{"formula": "AgBS2", "sg": "I-42d", "case": "-2% biaxial strain in the (001) plane", "xc": "MGGAC", "calculated bandgap energy [eV]": 2.6}